Computed values

Crystal; Symmetry; Theory; Result
ScIn₃F₆; I4/m, no. 87; r²SCAN; "me* in the ab plane 0.47 m_0; electron effective mass me* along the c direction 0.53 m_0"
Ba4SeCl6; Imm2; r²SCAN+rVV10; "electron mass parallel to the a-axis 0.81 m_0; electron effective mass me* along the c direction 1.0 m_0; electron mass parallel to the b-axis 1.2 m_0"
CsKCo₂Br₈; P1̄, no. 2; r²SCAN+U+rVV10; electron mass parallel to the b-axis 3.2 m_0
TlCuAsCl₆; C2, no. 5; r²SCAN+rVV10; "effective electron mass at 12° to the a* axis 6.8 m_0; electron mass parallel to the b-axis 11 m_0; effective mass of electrons at an angle of 12° to the crystallographic c axis 23 m_0"
CdSbAsO6; P-31c; r²SCAN; "me* in the ab plane 0.26 m_0; electron effective mass me* along the c direction 0.32 m_0"
Sb2S3; C2/m; r²SCAN+rVV10; "electron effective mass at 5° from the normal to the ab plane 0.30 m_0; electron mass parallel to the b-axis 0.31 m_0; electron effective mass in a direction tilted 5 degrees from the a axis 0.37 m_0"
AuInO₂; R3̄m, no. 166; r²SCAN; "me* in the ab plane 0.42 m_0; electron effective mass me* along the c direction 0.40 m_0"
C₉H₂₁Bi; Pc, no. 7; r²SCAN+rVV10; "electron effective mass in a direction tilted 12 degrees from the a axis 0.61 m_0; electron effective mass at 12° from the normal to the ab plane 2.9 m_0"
tetragonal spinel Cu₂GeO₄; -; r²SCAN; me* in the ab plane 6.5 m_0
Sr₂CoScO₅; P2₁, no. 4; r²SCAN+U; electron mass parallel to the b-axis 37 m_0
Ba3H5I; Cmcm; r²SCAN; "electron effective mass me* along the c direction 0.54 m_0; electron mass parallel to the b-axis 0.58 m_0; electron mass parallel to the a-axis 0.58 m_0"
K₂TeCl₄; I4/mmm, no. 139; r²SCAN+rVV10; "me* in the ab plane 0.57 m_0; electron effective mass me* along the c direction 5.3 m_0"
PmDyO₂Se; P2₁/m, no. 11; r²SCAN; "electron m* at 7° relative to [101̄] 0.54 m_0; electron mass parallel to the b-axis 0.75 m_0; electron m* at 17° relative to [101] 0.98 m_0"
YSi3N5; P212121; r²SCAN; "electron effective mass me* along the c direction 2.6 m_0; electron mass parallel to the a-axis 2.7 m_0; electron mass parallel to the b-axis 4.3 m_0"
Ca₂HfMoO₆; P2₁/c, no. 14; r²SCAN+U; effective mass of electrons along the ab-plane normal 2.7 m_0
calcium diselenite (CaSe₂O₅); Pbca, no. 61; r²SCAN; "electron mass parallel to the b-axis 1.6 m_0; electron effective mass me* along the c direction 1.8 m_0; electron mass parallel to the a-axis 2.0 m_0"
Li₃In(PO₄)₂; C2/m, no. 12; r²SCAN; "electron mass parallel to the b-axis 0.45 m_0; electron m* at 11° relative to [101] 0.67 m_0; effective mass of electrons at an angle of 26° to the crystallographic c axis 0.83 m_0"
C₈H₁₆N₆S₂; C2/c, no. 15; r²SCAN+rVV10; "electron mass parallel to the a-axis 1.3 m_0; electron mass parallel to the b-axis 2.0 m_0"
Sr₃Al₂Bi₄; C2/c, no. 15; r²SCAN+rVV10; "electron mass parallel to the b-axis 0.22 m_0; effective mass of electrons at an angle of 2° to the crystallographic c axis 0.31 m_0; effective electron mass at 2° to the a* axis 0.67 m_0"
K₂FeF₆; C2/m, no. 12; r²SCAN+U; "electron mass parallel to the b-axis 2.5 m_0; electron effective mass me* along the c direction 20 m_0"
CeFeBr₆; P3̄1m, no. 162; r²SCAN+U+rVV10; electron effective mass me* along the c direction 40 m_0
CaAsSe3; P21/c; r²SCAN+rVV10; "effective electron mass at 22° to the a* axis 0.75 m_0; electron mass parallel to the b-axis 3.8 m_0; electron effective mass along [101̄] 5.8 m_0"
NaAgHgCl4; Imma; r²SCAN+rVV10; "electron mass parallel to the b-axis 0.29 m_0; electron effective mass me* along the c direction 0.39 m_0; electron mass parallel to the a-axis 0.41 m_0"
CsNp2Cl6; C2/m; r²SCAN+rVV10; electron mass parallel to the a-axis 8.8 m_0